Computed values

When CaIr₂Ga₂ (P4/mbm) is calculated with r2SCAN meta-GGA, the calculated electronic band gap is 0.00 eV.